First-principles data

near-interface N dangling bond with two Si back bonds for Si3N4 on polar-oriented GaN, 5.5 Å into the amorphous Si3N4 from interface 1, the Ga face, (0001), of GaN against Si3N4, total charge 0, reaction: N• + H2 → N-H + H; HISS (remark: one path at one site in one model; an end point may not be fully relaxed; more than one step, with one saddle converged; not checked against measurements); apparent reaction barrier measured from the isolated neutral dangling bond and gaseous H2 1.18 eV
N dangling bond (backed by three Ga) near the interface of SiO2 on the polar faces of GaN, 1.0 Å into the GaN from interface 2, the N face, (000-1), of GaN against SiO2, total charge 0, reaction: N• + H2 → N-H + H; r²SCAN (remark: one path at one site in one model; not checked against measurements); apparent reaction barrier measured from the isolated neutral dangling bond and gaseous H2 1.09 eV; ΔE_rxn (separated reactants → separated products) 0.06 eV
a Ge dangling bond (backed by two Si and one Ge) near the interface of SiO2 on relaxed Si0.75Ge0.25(001), 1.4 Å into the Si0.75Ge0.25 from interface 1, total charge 0, reaction: Ge• + H2 → Ge-H + H; r²SCAN+rVV10 (remark: one path at one site in one model; the released atom ends up bonded, not free; the same calculation in HSE06 missed its lab check); apparent reaction barrier measured from the isolated neutral dangling bond and gaseous H2 1.42 eV; energy of the reaction-path end point relative to the neutral dangling bond and H2 at infinite separation 0.56 eV; ΔE_rxn (separated reactants → separated products) 1.56 eV